DFT results

Calculations on triclinic C14H12O8S4 (P-1) (+3.6% [100] uniaxial strain) with DFT-r2SCAN (remark: doubtful) yield a hole eff. mass (directional harmonic avg.) of 2.302 m0.
Calculations on pyrite-type O2Pt ((111)-plane biaxial strain: -2.4%) with DFT-r2SCAN yield an a-axis length of 4.881 angstrom, a density of 12.98 g/cc, an average nearest-neighbour interatomic distance of 1.984 angstrom, a shortest O–X distance (X in the first shell) of 1.970 angstrom, a distance from O to its farthest first-shell neighbor of 2.017 angstrom and an εzz (z normal to the (111) plane) of 1.629 %. When unstrained O2Pt (P-3m1) is measured, the density is 10.2 g/cm³.
With DFT-r2SCAN, we obtain for orthorhombic Cu2HgS2Se2Sn (Fmm2) an average volume per atom of 23.0 Å3/atom.
Calculations on CuAl3As2S2 (P-4m2) with PET-OMat-S (machine-learned potential) (remark: without LO-TO splitting) yield a maximum zone-center phonon frequency (no LO-TO splitting) of 423 1/cm.